First-principles data

Al6Re in No. 63, stoichiometric crystal / PBEsol + transition-state theory with r2SCAN vibrations (remark: the same calculation in r2SCAN missed its lab check on diffusion in compounds; a lower path may exist) / Arrhenius activation energy at 300 °C of the net-transport (not tracer) diffusivity of Al (along a) 1.97 eV / log10 of the net-transport (not tracer) diffusivity of Al in cm²/s at 100 °C (along a) -28.7 / log10 of the net-transport (not tracer) diffusivity of Al in cm²/s at 300 °C (along a) -19.4 / log10 of the net-transport (not tracer) diffusivity of Al in cm²/s at 400 °C (along a) -16.9